DFT results

crystal  symmetry  case  functional  remark  result
ordered Zr0.75Ti0.25As  Pm-3m  -  DFT-r2SCAN  -  volume per atom 19.9 A^3/atom
Cr2Rh2N  R-3m  (0001) surface  DFT-r2SCAN  on (0001), with the saddle 0.12 eV below the gas  DFT-r2SCAN reaction barrier for H2 dissociation starting from the free molecule and clean surface 0 eV
ordered Mg0.5Cd0.5S  P-4m2  -  py-sc-fermi, on r2SCAN's energies with HSE06's band edges  -  E_F − E_V at 700 K 1.29 eV; log10 of the free hole concentration in cm⁻³ at 700 K 11.2
TaMn3  P3m1  -  r2SCAN+rVV10  -  volume per atom 13.8 A^3/atom
Ti2ZnN  Cmcm  (010) surface  RPA, on RPBE's structures  -  ΔE_ads of CO at the RPA level -1.06 eV
BaAuIn2  Cmcm  -  DFT-r2SCAN  -  density 8.16 g/cc; E_coh per atom 3.20 eV/atom; DOS at the Fermi level 0.455 per eV per atom
SrCoOSe  P63mc  -  r2SCAN+rVV10  -  net spin moment 0.00 μB per atom
CsCl-type RuSi  -  -  DFT-PBEsol  -  bulk modulus B_0 278 GPa
Mn2Co5SiB2  P4/mbm  -  DFT-r2SCAN  -  bulk modulus B_0 235 GPa
Mg2Pb (100) surface  Pnma  slab: large  BEEF-vdW, on RPBE's structures  -  E_ads(H) from BEEF-vdW 0.06 eV
K2PdBr4 (111) surface  P4/mmm  -  r2SCAN+rVV10  -  IP 6.19 eV
LaNi2In2 (310) surface  C2/m  -  DFT-r2SCAN  on (310), O next to In and La, H to La and Ni  r2SCAN dissociative adsorption energy of H2O (adjacent fragments) -1.62 eV